DFT results

r²SCAN+U shifted to the HSE06 gap gives Ca2VWO6 (#12) an index of refraction at 589 nm along a principal axis tilted 37° from b of 1.50, a refractive index n at 23° from [100] (λ = 589 nm) of 1.23 and a 589 nm refractive index for polarization 41° off the c-axis of 1.02.
r²SCAN shifted to the HSE06 gap gives Pb2Cu3B4O11 (#13) a 589 nm refractive index for polarization 11° off the c-axis of 1.88, an index of refraction for b-polarized light (589 nm) of 1.93 and a refractive index n at 30° from [100] (λ = 589 nm) of 1.99.
r²SCAN+rVV10 shifted to the HSE06 gap gives C22H12N2 (#14) a refractive index n at 25° from [100] (λ = 589 nm) of 1.58, a 589 nm refractive index for polarization 48° off the c-axis of 2.61 and an index of refraction for b-polarized light (589 nm) of 3.02.
r²SCAN+rVV10 shifted to the HSE06 gap predicts that Rb4Y3PuSe8 (#166) has a refractive index at 589 nm (E ⊥ c) of 2.36 and a RI at 589 nm (along c) of 2.19.
r²SCAN shifted to the HSE06 gap predicts that Ag6MgF8 (#148) has a refractive index at 589 nm (E ⊥ c) of 1.85 and a RI at 589 nm (along c) of 1.91.
r²SCAN shifted to the HSE06 gap predicts that K2SbF5 (#14) has a n (λ = 589 nm, E nearly ⊥ bc) of 1.52, a 589 nm refractive index for polarization 6° off the c-axis of 1.58 and an index of refraction for b-polarized light (589 nm) of 1.58.
r²SCAN+rVV10 shifted to the HSE06 gap gives HgCdAt4 (#115) a refractive index at 589 nm (E ⊥ c) of 2.75 and a RI at 589 nm (along c) of 2.94.
r²SCAN shifted to the HSE06 gap gives Na5Co2S4Br (I4mm) a refractive index at 589 nm (E ⊥ c) of 1.92 and a RI at 589 nm (along c) of 2.11.
r²SCAN+rVV10 shifted to the HSE06 gap predicts that Na2PbHfCl8 (#10) has a refractive index n at 37° from [100] (λ = 589 nm) of 1.80, a 589 nm refractive index for polarization 38° off the c-axis of 1.91 and an index of refraction for b-polarized light (589 nm) of 1.92.
r²SCAN shifted to the HSE06 gap predicts that NaCuNpSe3 (Cmcm) has a RI at 589 nm (along a) of 3.52, an index of refraction for b-polarized light (589 nm) of 2.79 and a RI at 589 nm (along c) of 3.53.
r²SCAN+U shifted to the HSE06 gap predicts that Y2FePuO8 (Cmmm) has a RI at 589 nm (along a) of 2.50, an index of refraction for b-polarized light (589 nm) of 2.25 and a RI at 589 nm (along c) of 2.76.
r²SCAN+rVV10 shifted to the HSE06 gap predicts that C7H16B9N (#9) has a 589 nm refractive index for polarization 36° off the c-axis of 1.76, a refractive index n at 27° from [100] (λ = 589 nm) of 1.89 and an index of refraction for b-polarized light (589 nm) of 2.05.